According to r2SCAN with HSE06 band edges, the As_O defect in α-quartz SiO2 in P3221 (remark: this method missed its lab check) has a lowest stable charge of -1 e.
At the DD-RSH-CAM level, the Al_i defect in ferroelectric LiNbO3 in R3c (remark: a lower state may be missing; a further charge may be stable; this method missed its lab check) shows a lowest stable charge of 0.00 e.
At the r2SCAN with HSE06 band edges level, the Cu_Ga defect in corundum-type Ga2O3 (remark: a charge may not be stable; this method missed its lab check) shows a lowest stable charge of -2 e.
At the DD-RSH-CAM level, the Zr_Al defect in Al7BN8 in Cm (an ordered alloy, on the 4b site with 4 N neighbours at a mean 1.90 Å) (remark: the carriers may be the host's own; a charge may not be stable; a further charge may be stable; this method missed its lab check) shows a lowest stable charge of -3 e.
At the r2SCAN with HSE06 band edges level, P on Al's site in CuAu-ordered GaAlAs2 in P-4m2 (an ordered alloy) (remark: a charge may not be stable) shows a lowest stable charge of -1 e.
According to HSE06, In on C's site in 3C-SiC in F-43m (remark: not checked against measurements) has a lowest stable charge of -1 e.
At the DD-RSH-CAM level, interstitial F in cubic Sc2O3 in Ia-3 (remark: a lower state may be missing; this method missed its lab check) shows a lowest stable charge of -1 e.
At the r2SCAN+rVV10 with HSE06 band edges level, the Ru_i defect in GeAsSe in Pnna (remark: a lower state may be missing; a charge may not be stable; a further charge may be stable) shows a lowest stable charge of -3 e.
According to DD-RSH-CAM, the Sb_In defect in ordered In0.125Al0.875N in Cm (an ordered alloy) (remark: a charge may not be stable) has a lowest stable charge of -1 e.
According to DD-RSH-CAM, the Cu_Hf defect in monoclinic HfO2 in P21/c (remark: a further charge may be stable; this method missed its lab check) has a lowest stable charge of -3 e.
According to r2SCAN+rVV10 with HSE06 band edges, interstitial Si in alpha-As2Te3 in C2/m (remark: a lower state may be missing; the guest may have taken a host atom's site; a further charge may be stable; this method missed its lab check) has a lowest stable charge of 0.00 e.
At the DD-RSH-CAM level, Cd on Ga's site in ZnInGaO4 in R3m (remark: a lower state may be missing; a further charge may be stable; this method missed its lab check) shows a lowest stable charge of -1 e.
According to r2SCAN+rVV10 with HSE06 band edges, the Rh_Mo defect in 2H-MoS2 (remark: a charge may not be stable; a lower state may be missing) has a lowest stable charge of -2 e.
At the HSE06 level, interstitial Mo in wurtzite BeO in P63mc (remark: a lower state may be missing; a further charge may be stable; this method missed its lab check) shows a lowest stable charge of -4 e.
According to DD-RSH-CAM, the Cu_Ti defect in tetragonal perovskite BaTiO3 (remark: the perfect host is probably unstable at 0 K; a charge may not be stable; a further charge may be stable; this method missed its lab check) has a lowest stable charge of -3 e.
At the DD-RSH-CAM level, the Pt_Ti defect in anatase TiO2 in I41/amd (remark: a further charge may be stable) shows a lowest stable charge of -2 e.